| Compound | Space group | System | Functional | Remark | Formation enthalpy [eV] |
|---|---|---|---|---|---|
| HfTaC₂ | P4/mmm | neutral Hf vacancy, vs. pure elements, 32 atoms/cell | PBEsol | - | 7.07 |
| MgZnSiO₄ | Imma | neutral O self-interstitial, vs. pure elements, 28 atoms/cell | r2SCAN | - | 1.67 |
| orthorhombic KNbO₃ | - | neutral Nb vacancy, vs. pure elements, 30 atoms/cell | PBEsol | doubtful: it relaxed to a cell whose proportions differ from the given one's by over 8% | 13.26 |
| TiSn₂Se₆ | R3̄ | neutral Sn-on-Se antisite, vs. pure elements, 36 atoms/cell | PBE+D3(BJ) | - | -0.47 |
| NbMo₂S₃Se₃ | P3m1 | neutral S-on-Mo antisite (site 1 of 2), vs. pure elements, 36 atoms/cell | PBE+D3(BJ) | - | 5.39 |
| ScAlGa6O12 | P1 | neutral O vacancy (site 11 of 12), 40-atom cell, from the pure elements | SevenNet-l3i5 (machine-learned potential) | - | 4.52 |
| AuCdSn2 | P-3m1 | neutral H interstitial, 36-atom cell, from the pure elements | PBEsol | - | 0.62 |
| Ge₂Si₃ | Cm | neutral Ge vacancy (next to 4 Si), 30-site supercell, μ_Si at the Si-rich limit | PBEsol | - | 3.59 |
| In₄PSb₃ | Pmm2 | neutral In vacancy (next to 4 Sb), vs. pure elements, 32 atoms/cell | LAK | doubtful: it includes the strain energy of another functional's geometry | 2.15 |
| MgPbZr₂S₆ | Pm | neutral Zr vacancy, vs. pure elements, 30 atoms/cell | LDA | doubtful: it includes the strain energy of another functional's geometry | 4.67 |
| B₆P | R3̄m | neutral B-on-P antisite, 28-site supercell, μ_P at the P-rich limit | SCAN | doubtful: it includes the strain energy of another functional's geometry | 4.84 |
| GaB₅N₅P | P3m1 | neutral B vacancy (site 2 of 5), vs. pure elements, 48 atoms/cell | PBE | - | 3.68 |
| Si₂GeSn | P4̄m2 | neutral Ge-on-Si antisite, vs. pure elements, 32 atoms/cell | PBE | doubtful: it includes the strain energy of another functional's geometry | -0.09 |
| GaAl₄As₅ | Imm2 | neutral As vacancy (next to 2 Al and 2 Ga), vs. pure elements, 30 atoms/cell | PET-OMat-S (machine-learned potential) | - | 3.38 |
| Li2AuGe | F-43m | neutral Au-on-Li antisite (next to 4 Ge and 4 Li), 32-atom cell, from the pure elements | LAK | doubtful: it includes the strain energy of another functional's geometry | 1.34 |
| cubic SrTiO₃ | Pm3̄m | neutral Sr vacancy, vs. pure elements, 40 atoms/cell | PET-OMat-S+D3(BJ) (machine-learned potential) | - | 8.73 |